Computed values

Within r2SCAN+rVV10, HfCp2Me2 adsorbed on hydroxylated monoclinic ZrO2(-111), with 4.5 bridging OH per nm² (coverage 0.75 per nm², intact) (remark: a bond of the surface opens) is found to have a shortest bond from adsorbate C to surface Zr of 2.84 Å and a largest change in Hf-C bond length on adsorption of -0.047 Å.